DFT results

Formula & Symmetry & Functional & Remark & Highest-frequency Γ mode without LO–TO splitting [cm^-1] \\
\hline
hafnium zirconium carbide Hf$_2$ZrC$_2$ & R$\bar{3}$m, No. 166 & r2SCAN meta-GGA & without LO-TO splitting & 576 \\
Sr3La4O9 & R3 & r2SCAN meta-GGA & without LO-TO splitting & 598 \\
thorium osmium silicide ThOs$_2$Si$_2$ & I4/mmm, No. 139 & r2SCAN meta-GGA & without LO-TO splitting & 396 \\
Zn2SiSe4 & I-42m & r2SCAN meta-GGA & without LO-TO splitting & 422 \\
Ba$_3$S$_4$I$_2$ & C2/c, No. 15 & r2SCAN+rVV10 & without LO-TO splitting & 491 \\
bismuth fluoride BiF$_4$ & I4/mmm, No. 139 & r2SCAN+rVV10 & has imaginary modes; without LO-TO splitting & 469 \\
HfP$_2$S$_6$ & P4$_2$/m, No. 84 & r2SCAN meta-GGA & without LO-TO splitting & 634 \\
Ca$_3$Cu$_2$O$_4$F$_2$ & I4/mmm, No. 139 & r2SCAN meta-GGA & has imaginary modes; without LO-TO splitting & 647 \\
ZrOTe & P4/nmm, No. 129 & r2SCAN+rVV10 & without LO-TO splitting & 552 \\
strontium tin fluoride SrSnF$_6$ & Fm$\bar{3}$m, No. 225 & r2SCAN meta-GGA & has imaginary modes; without LO-TO splitting & 615 \\
monazite-type CaSeO4 & P21/c & r2SCAN meta-GGA & without LO-TO splitting & 911 \\
W$_3$MoSe$_2$S$_6$ & P$\bar{6}$m2, No. 187 & r2SCAN+rVV10 & without LO-TO splitting & 468 \\
BaPtTe & P63/mmc & r2SCAN+rVV10 & without LO-TO splitting & 135 \\
Sr6HoSc(BO3)6 & R-3 & r2SCAN meta-GGA & without LO-TO splitting & 1320 \\
Sr5P4 & Cmce & r2SCAN+rVV10 & without LO-TO splitting & 376 \\
hafnium vanadium oxide HfVO$_4$ & P2/c, No. 13 & r2SCAN+U & without LO-TO splitting & 792 \\